Calculated properties

HfO2 (Pca21), Zr on Hf's site next to a vacancy of O, charge -1, spin 1/2, on the O site with 4 Hf at a mean 2.18 Å, about C1 symmetry, nucleus: Hf with 6 O at 2.05 to 2.22 Å, 3.22 Å from the atom with the most spin by PBEsol on HSE06 geometries (remark: hardly checked against measurements for such a metal; the electron may be partly the host's own; the orbital term is left out, and may be large; the isotropic part lacks core polarization) => A_iso(¹⁷⁷Hf) 11.1 MHz, dipolar ¹⁷⁷Hf hyperfine coupling constant T (A∥ = a_iso + 2T) 4.79 MHz
HZO (HfZrO4) (Pc, No. 7), defect pair of substitutional fluorine on the oxygen site and substitutional yttrium on the zirconium site, polar orthorhombic phase, Hf and Zr in alternate (001) planes, charge +1, spin 1/2, on the O site with 1 Hf and 2 Zr at a mean 2.11 Å, about C1 symmetry, nucleus: Hf with 7 O at 2.09 to 2.24 Å, 2.12 Å from the atom with the most spin by DD-PBE0 on HSE06 geometries (remark: a lower, rearranged state exists; the isotropic part lacks core polarization) => A_iso(¹⁷⁷Hf) -17.8 MHz, dipolar ¹⁷⁷Hf hyperfine coupling constant T (A∥ = a_iso + 2T) -0.58 MHz
hafnon (hafnium silicate), defect pair of substitutional phosphorus on the silicon site and an oxygen monovacancy, charge 0, spin 1/2, about Cs symmetry, nucleus: Hf with 7 O at 2.11 to 2.28 Å, 3.58 Å from the atom with the most spin by r²SCAN on HSE06 geometries (remark: hardly checked against measurements for such a metal; this charge is never the stable one; the orbital term is left out, and may be large; the isotropic part lacks core polarization) => A_iso(¹⁷⁷Hf) 73.7 MHz, dipolar ¹⁷⁷Hf hyperfine coupling constant T (A∥ = a_iso + 2T) 6.50 MHz
m-zirconium dioxide, defect pair of substitutional fluorine on the oxygen site and substitutional hafnium on the zirconium site, charge 0, spin 1/2, on the O site with 3 Zr at a mean 2.09 Å, about C1 symmetry, nucleus: Hf with 6 O at 2.04 to 2.24 Å and 1 F at 2.12 Å, part of the defect, 4.18 Å from the atom with the most spin by DD-PBE0 on HSE06 geometries (remark: hardly checked against measurements for such a metal; the isotropic part lacks core polarization) => A_iso(¹⁷⁷Hf) -0.57 MHz, dipolar ¹⁷⁷Hf hyperfine coupling constant T (A∥ = a_iso + 2T) -0.07 MHz